crystal  symmetry  method  result
PbCdTe2  Amm2  r²SCAN+rVV10  formation energy -0.3 eV per atom
Cr2Ru3Al  P4/mmm  optB88-vdW  density of states within about 0.2 eV of the Fermi level 0.864 states/eV per atom; spin polarisation near the Fermi level 68.33 %; largest spin moment on one atom 1.600 μB